Calculations on Mg₆Zn₅In in P2/m with r²SCAN yield an elastic stiffness constant C44 of 35.4 GPa, an elastic stiffness constant C55 of 9.4 GPa, an elastic stiffness constant C66 of 35.7 GPa, an elastic stiffness constant C15 of -2.1 GPa, an elastic stiffness constant C25 of 0.9 GPa and an elastic stiffness constant C35 of 0.0 GPa.
Calculations on Mg₂Rh₃Ir₃B₄ in Pm with r²SCAN yield an elastic stiffness constant C46 of -2.6 GPa.
Calculations on Mg₃MoN₃ in Cmcm with r²SCAN yield an elastic stiffness constant C11 of 259 GPa, an elastic stiffness constant C12 of 89.7 GPa, an elastic stiffness constant C13 of 95.7 GPa, an elastic stiffness constant C22 of 55.1 GPa, an elastic stiffness constant C23 of 41.5 GPa and an elastic stiffness constant C33 of 201 GPa.
With r²SCAN, we obtain for Sc₆Pt₅Al in P2/m an elastic stiffness constant C11 of 205 GPa, an elastic stiffness constant C12 of 115 GPa, an elastic stiffness constant C13 of 96.3 GPa, an elastic stiffness constant C22 of 161 GPa, an elastic stiffness constant C23 of 97.0 GPa and an elastic stiffness constant C33 of 179 GPa.
With r2SCAN+rVV10, we obtain for TiIrS4 in P2/m an elastic stiffness constant C44 of 19.5 GPa, an elastic stiffness constant C55 of 20.5 GPa, an elastic stiffness constant C66 of 29.0 GPa, an elastic stiffness constant C15 of -13.8 GPa, an elastic stiffness constant C25 of 10.2 GPa and an elastic stiffness constant C35 of 2.0 GPa.
With r²SCAN, we obtain for Sc8MgC5 in C2/m an elastic stiffness constant C11 of 180 GPa, an elastic stiffness constant C12 of 57.7 GPa, an elastic stiffness constant C13 of 35.2 GPa, an elastic stiffness constant C22 of 212 GPa, an elastic stiffness constant C23 of 31.3 GPa and an elastic stiffness constant C33 of 179 GPa.
Calculations on PdSiTe₄ in C2/m with r2SCAN+rVV10 yield an elastic stiffness constant C44 of 38.6 GPa, an elastic stiffness constant C55 of 17.1 GPa, an elastic stiffness constant C66 of 14.2 GPa, an elastic stiffness constant C15 of -2.1 GPa, an elastic stiffness constant C25 of -4.4 GPa and an elastic stiffness constant C35 of -10.3 GPa.
Calculations on SrY₂PdO₆ in P2₁/c with r²SCAN yield an elastic stiffness constant C46 of -6.4 GPa.
With r²SCAN, we obtain for ZrRhCuSi₂ in I4̄m2 an elastic stiffness constant C11 of 241 GPa, an elastic stiffness constant C12 of 131 GPa, an elastic stiffness constant C13 of 146 GPa, an elastic stiffness constant C33 of 294 GPa, an elastic stiffness constant C44 of 86.3 GPa and an elastic stiffness constant C66 of 110 GPa.
Calculations on La₄Mn₃RuSi₄ in P4̄m2 with r²SCAN yield an elastic stiffness constant C11 of 136 GPa, an elastic stiffness constant C12 of 31.5 GPa, an elastic stiffness constant C13 of 43.3 GPa, an elastic stiffness constant C33 of 64.4 GPa, an elastic stiffness constant C44 of 37.0 GPa and an elastic stiffness constant C66 of 61.2 GPa.
Calculations on La₂BiSb in R3̄m with r2SCAN+rVV10 yield an elastic stiffness constant C11 of 95.4 GPa, an elastic stiffness constant C12 of 28.2 GPa, an elastic stiffness constant C13 of 41.6 GPa, an elastic stiffness constant C33 of 82.2 GPa, an elastic stiffness constant C44 of 46.9 GPa and an elastic stiffness constant C14 of 18.8 GPa.
With r2SCAN+rVV10, we obtain for C14H22Cd2N6O12 in P-1 an elastic stiffness constant C24 of -2.8 GPa, an elastic stiffness constant C25 of -0.3 GPa, an elastic stiffness constant C26 of -1.6 GPa, an elastic stiffness constant C34 of -4.2 GPa, an elastic stiffness constant C35 of -3.7 GPa and an elastic stiffness constant C36 of -3.5 GPa.
With r²SCAN, we obtain for Cr4ZnGaN2 in P-6m2 an elastic stiffness constant C11 of 269 GPa, an elastic stiffness constant C12 of 62.4 GPa, an elastic stiffness constant C13 of 80.0 GPa, an elastic stiffness constant C33 of 296 GPa and an elastic stiffness constant C44 of 114 GPa.
Calculations on C₁₂H₁₂Cu₂O₄S₄ in P2₁/c with r2SCAN+rVV10 yield an elastic stiffness constant C46 of 15.9 GPa.
Calculations on SmPtSn in Pnma with r²SCAN yield an elastic stiffness constant C11 of 168 GPa, an elastic stiffness constant C12 of 63.3 GPa, an elastic stiffness constant C13 of 71.8 GPa, an elastic stiffness constant C22 of 183 GPa, an elastic stiffness constant C23 of 117 GPa and an elastic stiffness constant C33 of 180 GPa.
With r2SCAN+rVV10, we obtain for C32H36N2 in P-1 an elastic stiffness constant C11 of 15.8 GPa, an elastic stiffness constant C12 of 9.7 GPa, an elastic stiffness constant C13 of 7.7 GPa, an elastic stiffness constant C22 of 15.6 GPa, an elastic stiffness constant C23 of 8.6 GPa and an elastic stiffness constant C33 of 30.9 GPa.
Calculations on SrMoSiO5 in C2/c with r2SCAN+U yield an elastic stiffness constant C11 of 215 GPa, an elastic stiffness constant C12 of 79.2 GPa, an elastic stiffness constant C13 of 64.2 GPa, an elastic stiffness constant C22 of 299 GPa, an elastic stiffness constant C23 of 91.5 GPa and an elastic stiffness constant C33 of 225 GPa.
With r2SCAN+rVV10, we obtain for C₁₄H₇N₄O₁₂Rb in P1̄ an elastic stiffness constant C24 of 2.0 GPa, an elastic stiffness constant C25 of -2.3 GPa, an elastic stiffness constant C26 of -4.3 GPa, an elastic stiffness constant C34 of -0.6 GPa, an elastic stiffness constant C35 of -1.4 GPa and an elastic stiffness constant C36 of 1.2 GPa.
Calculations on Fe₂Al in Pnma with r²SCAN yield an elastic stiffness constant C11 of 282 GPa, an elastic stiffness constant C12 of 95.2 GPa, an elastic stiffness constant C13 of 27.5 GPa, an elastic stiffness constant C22 of 216 GPa, an elastic stiffness constant C23 of 126 GPa and an elastic stiffness constant C33 of 292 GPa.
With r2SCAN+rVV10, we obtain for C12H22Si2 in P21/c an elastic stiffness constant C11 of 15.7 GPa, an elastic stiffness constant C12 of 4.9 GPa, an elastic stiffness constant C13 of 3.4 GPa, an elastic stiffness constant C22 of 15.0 GPa, an elastic stiffness constant C23 of 10.1 GPa and an elastic stiffness constant C33 of 16.1 GPa.
Calculations on BaB4O6F2 in Cc with r²SCAN yield an elastic stiffness constant C44 of 4.5 GPa, an elastic stiffness constant C55 of 3.8 GPa, an elastic stiffness constant C66 of 62.8 GPa, an elastic stiffness constant C15 of -5.4 GPa, an elastic stiffness constant C25 of -3.3 GPa and an elastic stiffness constant C35 of -4.0 GPa.
Calculations on ordered Sn₀.₅Ge₀.₅Te in Pm with r2SCAN+rVV10 yield an elastic stiffness constant C46 of 6.4 GPa.
With r²SCAN, we obtain for HfZrTiPd₄As₄ in Pm an elastic stiffness constant C44 of 57.8 GPa, an elastic stiffness constant C55 of 52.4 GPa, an elastic stiffness constant C66 of 69.9 GPa, an elastic stiffness constant C15 of 4.5 GPa, an elastic stiffness constant C25 of -1.8 GPa and an elastic stiffness constant C35 of 6.1 GPa.
Calculations on BiCuZrS₄ in Imma with r²SCAN yield an elastic stiffness constant C11 of 123 GPa, an elastic stiffness constant C12 of 42.0 GPa, an elastic stiffness constant C13 of 48.2 GPa, an elastic stiffness constant C22 of 101 GPa, an elastic stiffness constant C23 of 56.9 GPa and an elastic stiffness constant C33 of 120 GPa.